With r²SCAN, we obtain for V_O defect in the interface region of a-ZrO<sub>2</sub> on a-Al<sub>2</sub>O<sub>3</sub> (d = 3.2 Å from interface 1 into a-ZrO<sub>2</sub>, local coordination 3 × Zr) (remark: one site in one model; a metastable level in HSE06; the glass itself may hold the carrier; the same calculation in HSE06 missed its lab check) a trap energy E<sub>T</sub> − E<sub>V</sub> for the +1/0 transition, with respect to the a-ZrO<sub>2</sub> valence band of 3.66 eV.